First-principles data

a free-standing (001) slab of monoclinic (P21/c) HfO$_{2}$ with 6 cation layers (2×1 cell, bare, doped with 1 Al for Hf and 1 interstitial H per 53 Å² cell, dopants in the outermost cation layer) was studied in r2SCAN+rVV10 (remark: not checked against measurements), where its mean effective co-ordination number of aluminum equals 3.9, its mean distance from Al to its bonded neighbours equals 1.777 Å, its mean Bader charge q$_{B}$ of aluminum equals 2.47 e, its closest Al···H contact distance equals 4.00 Å and its mean change of the bond vectors well away from the dopants equals 0.01 Å.